AlKSSe (C2) | HSE06 | threshold energy for strong absorption (10 per micrometer) 5.158 eV | power reflection coefficient at 589 nm 10.57 % | refractive index n (λ = 589 nm) 1.964 | k at 589 nm 0.000 | refractive index n (λ = 193 nm) 2.611 | k at 193 nm 1.062
Ba3O4Pd (I4/mmm) | TASK | threshold energy for strong absorption (10 per micrometer) 3.805 eV | power reflection coefficient at 589 nm 14.23 % | refractive index n (λ = 589 nm) 2.211 | k at 589 nm 0.000 | refractive index n (λ = 193 nm) 1.779 | k at 193 nm 0.939
O6OsRhSr2 (R-3) | r2SCAN | threshold energy for strong absorption (10 per micrometer) 1.351 eV | power reflection coefficient at 589 nm 39.50 % | refractive index n (λ = 589 nm) 2.359 | k at 589 nm 2.077 | refractive index n (λ = 193 nm) 1.705 | k at 193 nm 0.860
ordered SrIn1.5Ga0.5S4 (P222) | HSE06 | threshold energy for strong absorption (10 per micrometer) 4.256 eV | power reflection coefficient at 589 nm 15.61 % | refractive index n (λ = 589 nm) 2.307 | k at 589 nm 0.000 | refractive index n (λ = 193 nm) 2.688 | k at 193 nm 1.349